* Rb₅TlCl₂Br₄ [No. 8]: MS1 (remark: doubtful: it includes the strain energy of another functional's geometry) alloy formation enthalpy from the P3̄m1 parent compounds Tl₃ClBr₂ and Rb₃ClBr₂ 1.298 meV atom⁻¹